Calculated properties

At the r2SCAN level, TiW2Re (space group Immm) shows a formation energy per atom of -0.24 eV atom⁻¹. According to r2SCAN, Hf2Rh3In2 (space group R-3m) has a formation energy per atom of -0.81 eV atom⁻¹. At the r2SCAN level, MnSi2 (space group P4/mmm) shows a formation energy per atom of -0.19 eV atom⁻¹. According to r2SCAN+rVV10, KNa2BN2 (space group I4/mmm) has a formation energy per atom of -0.68 eV atom⁻¹.